DFT results

In3P2As (Pmm2) by GFN1-xTB (tight binding) -> isotropic shear modulus μ (Hill approximation) 20.61 GPa, Young's modulus (Voigt–Reuss–Hill average) 55.69 GPa, Hill-averaged Poisson ratio 0.351, Vickers hardness (empirical model) 3.111 GPa, longitudinal wave velocity of the polycrystalline aggregate 4.272 km s⁻¹, v_t (polycrystal) 2.045 km s⁻¹